[DFT (r2SCAN)] amorphous multicomponent oxide with In, Ga and Zn cations in a mole ratio of 1:1:2, Zn atom (bonded to 4 O; 2.92 Å from the defect) at interstitial H (charge -1; as H on metal; nearest metals In at 1.8 Å, In at 1.9 Å, Zn at 2.2 Å, Zn at 2.9 Å and Zn at 3.2 Å) (remark: such values missed their lab check; a learned potential made the glass; usually not the lowest form at this charge; includes a lasting rearrangement of the glass): C_Q(⁶⁷Zn) = 22.5 MHz, asymmetry parameter η of the electric field gradient tensor = 0.17
[HSE06 on r²SCAN geometries] amorphous InZnO_x (In/Zn = 1/3), Zn atom (bonded to 4 O; to 5 O without the defect; 3.93 Å from the defect) at an O vacancy holding one H (charge -1; as H on metal; the missing O was bonded to 1 In and 3 Zn; nearest metals In at 1.4 Å, Zn at 1.8 Å, Zn at 2.1 Å, Zn at 2.7 Å and Zn at 3.3 Å) (remark: such values missed their lab check; a learned potential made the glass; it may ionize in a larger cell; metals trap two of the electrons, and in HSE06 such forms are almost never as stable as charge +1; the sign means little, as η is near 1): C_Q(⁶⁷Zn) = -17.8 MHz
[LAK on r²SCAN geometries] amorphous InZnO_x (In/Zn = 1/2), Zn atom (bonded to 4 O; to 5 O without the defect; 3.31 Å from the defect) at an O vacancy holding one H (charge -1; as H on metal; the missing O was bonded to 2 In and 2 Zn; nearest metals Zn at 1.9 Å, Zn at 2.0 Å, In at 2.2 Å, In at 2.4 Å and Zn at 3.3 Å) (remark: such values missed their lab check; a learned potential made the glass; it may ionize in a larger cell; metals trap two of the electrons, and in HSE06 such forms are almost never as stable as charge +1): C_Q(⁶⁷Zn) = -17.6 MHz
[DFT (r2SCAN)] amorphous InGaZnO4 of low density (5.53 g/cm³), Zn atom (bonded to 4 O; 3.69 Å from the defect) at an O vacancy holding two H (charge 0; as two H on metals; the missing O was bonded to 4 In; nearest metals In at 2.1 Å, In at 2.3 Å, In at 2.3 Å, In at 2.5 Å and Zn at 3.5 Å) (remark: such values missed their lab check; a learned potential made the glass; the structure isn't a minimum in HSE06): C_Q(⁶⁷Zn) = -24.4 MHz, asymmetry parameter η of the electric field gradient tensor = 0.81
[LAK on r²SCAN geometries] amorphous multicomponent oxide with In, Ga and Zn cations in a mole ratio of 2:3:1, Zn atom (bonded to 4 O at 1.96 to 1.99 Å), quenched structure 2, no defects (remark: such values missed their lab check; a learned potential made the glass): C_Q(⁶⁷Zn) = -19.7 MHz
[DFT (r2SCAN)] amorphous multicomponent oxide with In, Ga and Zn cations in a mole ratio of 1:2:1, Zn atom (bonded to 4 O; to 5 O without the defect; 3.05 Å from the defect) at interstitial H (charge -1; as a hydroxyl; nearest metals Ga at 2.4 Å, In at 2.5 Å, Ga at 2.8 Å, Ga at 2.9 Å and In at 3.0 Å) (remark: such values missed their lab check; a learned potential made the glass; it may ionize in a larger cell; metals trap two of the electrons, and in HSE06 such forms are almost never as stable as charge +1; includes a lasting rearrangement of the glass): C_Q(⁶⁷Zn) = 29.6 MHz, asymmetry parameter η of the electric field gradient tensor = 0.85
[HSE06 on r²SCAN geometries] amorphous InZnO_x (In/Zn = 1/5), Zn atom (bonded to 4 O at 1.91 to 1.98 Å) (the higher in coupling of 2 such), quenched structure 2, no defects (remark: such values missed their lab check; a learned potential made the glass): C_Q(⁶⁷Zn) = 26.7 MHz
[LAK on r²SCAN geometries] amorphous multicomponent oxide with In, Ga and Zn cations in a mole ratio of 1:1:4, Zn atom (neighbours O at 1.87, 2.03 and 2.24 Å; H at 1.60 Å; nearest metal Ga at 2.69 Å; 1.6 Å from the defect) at interstitial H (charge -1; as H on metal; nearest metals Zn at 1.6 Å, Zn at 1.7 Å, Zn at 2.9 Å, Ga at 3.2 Å and In at 3.5 Å) (remark: such values missed their lab check; a learned potential made the glass; usually not the lowest form at this charge; includes a lasting rearrangement of the glass): C_Q(⁶⁷Zn) = 31.4 MHz, asymmetry parameter η of the electric field gradient tensor = 0.83